Computed values

Q: What does DFT-PBEsol give for orthorhombic Sn<sub>2</sub>SiGeO<sub>8</sub> in No. 71 (remark: doubtful: it includes the strain energy of another functional's geometry)?
A: The ΔE<sub>mix</sub> vs. Cmmm SnGeO<sub>4</sub> and Cmmm SnSiO<sub>4</sub> is 2.839 meV atom⁻¹.